{"formula": "trigonal C1 Ni1", "sg": "P-3m1", "xc": "r2SCAN+rVV10", "enthalpy of formation [eV per atom]": 0.17}
{"formula": "Nb2SeS2", "sg": "P21/m", "xc": "r2SCAN+rVV10", "theoretical density [g/cm3]": 5.89, "energy above the lowest-energy combination of other phases [meV per atom]": 73, "cohesive energy per atom [eV per atom]": 5.66, "density of states at the Fermi energy [per eV per atom]": 0.43}
{"formula": "monoclinic Ni3 Sc3 Y2", "sg": "P21/c", "xc": "r2SCAN", "magnetic moment [μB/atom]": 0.00}
{"formula": "orthorhombic As1 Cl1 Te1", "sg": "Pnma", "xc": "HSE06", "calculated Eg [eV]": 1.08}